Formula; Symmetry; System; Theory; Remark; Result
La2PtSe; R-3m; S substituting for Se, 1 in 7; SevenNet-l3i5 (machine-learned potential); -; substitution energy E_sub -0.2 eV
GaAlSTe₂; Cc; -; r2SCAN meta-GGA; -; m_e* 0.47 mₑ
Pd₂Pt₃Te; C2/m; -; PET-OMat-S (machine-learned potential); -; elastic Debye temperature θ_D 185.4 K
Ca₂RhIn₃; R3̄m; neutral Ca antisite on the Rh site, vs. pure elements, 24 atoms/cell; r2SCAN+SOC; doubtful: the cell, or its vacuum, may be too small for this result; energy of formation 0.8 eV
ordered WS₁.₄Se₀.₆; -; N atom occupying a S lattice site (site 3 of 7) in a sheet, 1 out of 14; HSE06 hybrid DFT; -; "theoretical width of the largest electronic gap close to E_F 1.364 eV; theoretical ε(lowest unoccupied) − ε(highest occupied) 0.000 eV"
Pd₂AuZn; Fm3̄m; (110)-oriented surface, film thickness 6.6 Å; r2SCAN meta-GGA; -; theoretical bandgap 0.0 eV
calcite-type FeBO₃; R3̄c; neutral B vacancy, 40-atom supercell; DFT (PBEsol); doubtful: the result may have an error that comes from the set-up or the analysis; maximum local spin moment 3.517 μB
Sr₄Sb₂N; I4/mmm; (100)-oriented surface, film thickness 12.6 Å; HISS; doubtful: it includes the strain energy of another functional's geometry; surface formation energy 0.6 J/m^2